compound; symmetry; method; magnetization M [μB/atom]
Li₂SrAs₂; P2₁/m; r2SCAN+rVV10; 0.00